Computed values

CaPd3Si2 [Imm2], substitutional germanium on the silicon site (GeSi) (site 2 of 2), substituted fraction x = 1/12
functional: HSE06
density of states within about 0.4 eV of the Fermi level: 0.290 states/eV per atom

Hf2Ta2SSe7 [P3m1], substitutional scandium on the tantalum site (ScTa) (next to 3 S and 3 Se), substituted fraction x = 1/6
functional: HSE06+D3(BJ)
density of states within about 0.4 eV of the Fermi level: 0.273 states/eV per atom

LaPt4Zn6 [P-6m2], substitutional gold on the zinc site (AuZn) (11-fold site), substituted fraction x = 1/18
functional: GAM
density of states within about 0.4 eV of the Fermi level: 0.400 states/eV per atom

Zr4Ti3N7 [P-1], substitutional bismuth on the titanium site (BiTi) (site 2 of 2), substituted fraction x = 1/6
functional: HSE06
density of states within about 0.4 eV of the Fermi level: 0.281 states/eV per atom

TiCoGe [Pnma]
functional: r²SCAN+rVV10
density of states within about 0.4 eV of the Fermi level: 0.702 states/eV per atom

V2MoAl [P42/mmc]
functional: PBEsol
density of states within about 0.4 eV of the Fermi level: 1.193 states/eV per atom

YB [R-3m], neutral missing yttrium atom (VY), 28 atoms per supercell
functional: AM05
density of states within about 0.4 eV of the Fermi level: 0.701 states/eV per atom

MoVS3Te [P-6m2]
functional: r2SCAN
density of states within about 0.4 eV of the Fermi level: 0.319 states/eV per atom
spin polarisation near the Fermi level: -26.96 %
largest spin moment on one atom: 0.965 μB